Task: estimate the PBEsol+D3 result for a 2D slab of ordered GaSe0.5S0.5 (180°-twisted bilayer with S in the hollow position) (remark: doubtful).
Answer: electron affinity (EA) 3.59 eV

Q: What does DFT (PBEsol) give for Y2Fe2CuNi6Pt (P-6m2) (2 + 2 superlattice)?
A: The net magnetic moment μ is 0.59 Bohr magnetons per atom.